{"compound": "gaseous ZnMeBr⁻", "system": "doublet, anion of: bromo(methyl)zinc", "method": "ωB97X-D3(BJ)", "distance between the zinc and carbon atoms [Å]": 2.035, "distance between the zinc and bromine atoms [Å]": 2.476, "Br–Zn–C interatomic angle [°]": 116}
{"compound": "reactant complex of the gas-phase ligand exchange Ni(CH2CHCH2)Cp + Zn(C2H5)2 → Ni(C2H5)Cp + Zn(CH2CHCH2)(C2H5)", "system": "singlet state", "method": "ωB97X-D3(BJ)", "Zn-C internuclear distance for the bond formed in going from reactants to products [Å]": 3.01, "Zn–C Mayer BO (bond made in the reaction)": 0.04}
{"compound": "gaseous Zn(CH2Ph)Cl⁻", "system": "doublet, anion of: (benzyl)chlorozinc", "method": "ωB97X-D3(BJ)", "centre-to-ligand Zn–C distance [Å]": 2.077, "distance between the zinc and chlorine atoms [Å]": 2.308, "C–Zn–Cl interatomic angle [°]": 112}
{"compound": "gaseous ZnEt(nPr)⁺", "system": "doublet, cation of: ethyl(propyl)zinc", "method": "ωB97X-D3(BJ)", "centre-to-ligand Zn–C distance [Å]": 2.060, "∠C–Zn–C [°]": 178}
{"compound": "gaseous Zn(CH2tBu)Cl", "method": "PBE0-D3(BJ)", "r(Zn-C) between the central atom and the ligand [Å]": 1.926, "r(Zn-Cl) between the central atom and the ligand [Å]": 2.095, "q_IAO of the central Zn [e]": 1.21, "net atomic charge of the central zinc atom by Bader partitioning [e]": 0.91}
{"compound": "gaseous Zn(CH2Ph)Cl⁺", "system": "doublet, cation of: (benzyl)chlorozinc", "method": "ωB97X-D3(BJ)", "centre-to-ligand Zn–C distance [Å]": 2.028, "distance between the zinc and chlorine atoms [Å]": 2.063, "C–Zn–Cl interatomic angle [°]": 178}
{"compound": "vapor-phase conversion of Zn(C₂H₅)₂ and AlI₃ into Zn(C₂H₅)I and Al(C₂H₅)I₂ by exchange of ligands", "method": "ωB97X-D3(BJ)", "reacting Zn-C bond length in reactant 1 [Å]": 1.96, "Mayer's bond order for the reacting zinc-carbon bond in the first-listed reactant": 0.97, "Zn partial charge in the first reactant (Hirshfeld scheme) [e]": 0.48, "Al–I interatomic distance for the bond undergoing reaction in the second reactant [Å]": 2.43, "second-reactant Mayer bond order for the Al–I bond that undergoes reaction": 1.29, "net atomic charge of Al in the second reactant from Hirshfeld analysis [e]": 0.35}
{"compound": "gaseous ZnEt(NH2)⁺", "system": "doublet, cation of: amido(ethyl)zinc", "method": "ωB97X-D3(BJ)", "centre-to-ligand Zn–C distance [Å]": 1.928, "distance between the zinc and nitrogen atoms [Å]": 2.006, "C–Zn–N interatomic angle [°]": 180}